According to r2SCAN+U, V$_{4}$CrCoO$_{12}$ in P1, #1 has a bulk over shear modulus of 2.16, a longitudinal sound speed of 5.74 km/s, a transverse sound speed of 3.07 km/s, a mean sound speed of 3.43 km/s, a Debye temperature of 433 K and a minimum lattice thermal conductivity of 1.2 W/(m K).
According to r2SCAN, ordered Mg$_{0.4}$Zn$_{0.6}$ in Cmce, #64 (remark: metallic, and in good metals electrons carry most of the heat) has a bulk over shear modulus of 1.63, a longitudinal sound speed of 4.99 km/s, a transverse sound speed of 2.90 km/s, a mean sound speed of 3.22 km/s, a Debye temperature of 369 K and a minimum lattice thermal conductivity of 0.89 W/(m K).
At the r2SCAN level, ZnNi$_{4}$Y in Cmmm, #65 (remark: metallic, and in good metals electrons carry most of the heat) shows a bulk over shear modulus of 2.19, a longitudinal sound speed of 5.55 km/s, a transverse sound speed of 2.96 km/s, a mean sound speed of 3.31 km/s, a Debye temperature of 411 K and a minimum lattice thermal conductivity of 1.1 W/(m K).
According to r2SCAN+U, NiBiO$_{3}$ in R-3, #148 (remark: metallic, and in good metals electrons carry most of the heat) has a bulk over shear modulus of 2.86, a longitudinal sound speed of 4.95 km/s, a transverse sound speed of 2.42 km/s, a mean sound speed of 2.72 km/s, a Debye temperature of 348 K and a minimum lattice thermal conductivity of 1.0 W/(m K).
According to r2SCAN+rVV10, Ba4AuAsO in Cmcm (remark: metallic, and in good metals electrons carry most of the heat) has a bulk over shear modulus of 2.31, a longitudinal sound speed of 3.21 km/s, a transverse sound speed of 1.68 km/s, a mean sound speed of 1.88 km/s, a Debye temperature of 175 K and a minimum lattice thermal conductivity of 0.36 W/(m K).
According to r2SCAN, Y$_{3}$Si$_{2}$ in Immm, #71 (remark: metallic, and in good metals electrons carry most of the heat) has a bulk over shear modulus of 1.56, a longitudinal sound speed of 5.29 km/s, a transverse sound speed of 3.11 km/s, a mean sound speed of 3.44 km/s, a Debye temperature of 355 K and a minimum lattice thermal conductivity of 0.77 W/(m K).
At the r2SCAN level, Al$_{2}$Ga$_{9}$Y$_{3}$ in Immm, #71 (remark: metallic, and in good metals electrons carry most of the heat) shows a bulk over shear modulus of 1.97, a longitudinal sound speed of 4.70 km/s, a transverse sound speed of 2.59 km/s, a mean sound speed of 2.88 km/s, a Debye temperature of 323 K and a minimum lattice thermal conductivity of 0.78 W/(m K).
According to r2SCAN, AlMoSc in Amm2, #38 (remark: metallic, and in good metals electrons carry most of the heat) has a bulk over shear modulus of 2.11, a longitudinal sound speed of 6.30 km/s, a transverse sound speed of 3.39 km/s, a mean sound speed of 3.79 km/s, a Debye temperature of 431 K and a minimum lattice thermal conductivity of 1.1 W/(m K).
According to r2SCAN+rVV10, CaMgSnAs2 in Cmc21 has a bulk over shear modulus of 1.78, a longitudinal sound speed of 4.24 km/s, a transverse sound speed of 2.41 km/s, a mean sound speed of 2.67 km/s, a Debye temperature of 269 K and a minimum lattice thermal conductivity of 0.58 W/(m K).
According to r2SCAN, Ga$_{3}$Cu$_{4}$Ca$_{2}$Ge in P-4m2, #115 (remark: metallic, and in good metals electrons carry most of the heat) has a bulk over shear modulus of 2.86, a longitudinal sound speed of 4.47 km/s, a transverse sound speed of 2.19 km/s, a mean sound speed of 2.46 km/s, a Debye temperature of 282 K and a minimum lattice thermal conductivity of 0.73 W/(m K).
At the r2SCAN level, LaMnRhP2 in I-4m2 (remark: metallic, and in good metals electrons carry most of the heat) shows a bulk over shear modulus of 2.50, a longitudinal sound speed of 4.80 km/s, a transverse sound speed of 2.45 km/s, a mean sound speed of 2.75 km/s, a Debye temperature of 313 K and a minimum lattice thermal conductivity of 0.79 W/(m K).
According to r2SCAN, Pt$_{3}$Li$_{4}$Si in R32, #155 (remark: metallic, and in good metals electrons carry most of the heat) has a bulk over shear modulus of 2.43, a longitudinal sound speed of 3.97 km/s, a transverse sound speed of 2.05 km/s, a mean sound speed of 2.29 km/s, a Debye temperature of 282 K and a minimum lattice thermal conductivity of 0.77 W/(m K).